| Crystal | Symmetry | System | Theory | Remark | Heat of formation [eV/atom] |
|---|---|---|---|---|---|
| Ga1 P3 Sb2 | Immm | - | PET-OMat-S (machine-learned potential) | - | 0.09 |
| Ag10 Au2 Ga1 In3 | Pmmm | - | DFT-PBEsol | - | -0.07 |
| S2 Se1 Te1 Zn4 | Ama2 | - | DFT-HSE06 | - | -0.79 |
| Ag1 H3 K1 | I4/mmm | - | RPA@r2SCAN | - | 0.07 |
| TaTi4W5 | P4/mmm | - | DFT-PBEsol | - | 0.05 |
| Co3Ga2B2 | Cmmm | - | RPA@r2SCAN | doubtful: it includes the strain energy of another functional's geometry | -0.12 |
| Ba1 Fe2 La1 O5 | P4/mmm | spins ferromagnetic | DFT-HSE06 | doubtful: it includes the strain energy of another functional's geometry | -2.46 |
| Ca1 Hf9 Mg2 O3 | P$\bar{3}$m1 | - | DFT-PBEsol | - | -0.91 |